Computed values

compound; space group; case; functional; result
PtSe₂; R-3m; at 2 gigapascals; rVV10; density of electronic states g(E) within roughly 0.2 eV on either side of the Fermi level 0.134 states/eV per atom
Ga₂CrS₄; P-3m1; -; TM; "density of electronic states g(E) within roughly 0.2 eV on either side of the Fermi level 0.575 states/eV per atom; spin polarization near E_F 67.36 %; maximum local spin moment 3.383 μB"
AgRuNb₂; P4/mmm; -; GGA-PBEsol; "density of electronic states g(E) within roughly 0.2 eV on either side of the Fermi level 0.803 states/eV per atom; average Fermi velocity 4.831 10⁵ m/s; Voigt–Reuss–Hill shear modulus 80.92 GPa; Hill-averaged Young's modulus 215.5 GPa; elastic modulus C11 260.1 GPa; elastic modulus C12 194.9 GPa"
SnRh₂Ba; R-3m; uniaxial ε_[0001] = +1.5%, ε_⊥ = 0; r2SCAN+SOC; "density of electronic states g(E) within roughly 0.2 eV on either side of the Fermi level 0.698 states/eV per atom; average Fermi velocity 4.317 10⁵ m/s; energy relative to the unstrained structure 1.539 meV per atom; σ_uniaxial (tensile > 0) 1.304 GPa"